gaseous Mo(EtCp)2H2, name: bis(ethylcyclopentadienyl)dihydridomolybdenum by r²SCAN-D4//ωB97X-D3(BJ) (remark: not checked against measurements) => IE_v 6.08 eV, AIE 5.89 eV
amorphous TiO2 with 4.1 OH per nm², reaction MoOCl4 → MoOCl3* + Cl*, 1.46 nm² cell, gas at 10 Pa by transition-state theory on optB88-vdW//r²SCAN+rVV10 (remark: r2SCAN+rVV10 missed its lab check on sticking probabilities; a lower path may exist; one patch of a glass that a learned potential made; the product can fall back, so it assumes a further step that takes 1 s) => log10 of the net rate per site in s⁻¹ at 150 °C, ignoring competing reactions 3.0, log10 of the net rate per site in s⁻¹ at 250 °C, ignoring competing reactions -0.3, log10 of the net rate per site in s⁻¹ at 350 °C, ignoring competing reactions -2.6, log10 of the net rate per site in s⁻¹ at 450 °C, ignoring competing reactions -4.2
Si(100)-(2×1), with one H on each dimer atom, etch step (*O)(*Si)(*SiH)SiF + HF(g) → (*O)(*Si)SiF2 + *SiH2 (HF breaking the Si-Si dimer bond; O inserted in one of its back bonds), 1.18 nm² cell by transition-state theory on RPBE//r²SCAN+rVV10 (remark: r2SCAN+rVV10 missed its lab check on barriers) => log10 of the reaction rate per free site (s⁻¹) from the gas at 1 Torr and 25 °C -19.7, log10 of the reaction rate per free site (s⁻¹) from the gas at 1 Torr and 250 °C -9.9, log10 of the reaction rate per free site (s⁻¹) from the gas at 1 Torr and 600 °C -4.5
gas-phase reaction Si(NMe2)3 → Si(NMe2)2 + NMe2 by r²SCAN-D4//PBE0-D3(BJ) (remark: not checked against measurements) => bond dissociation enthalpy, ΔH_298 196.4 kJ mol⁻¹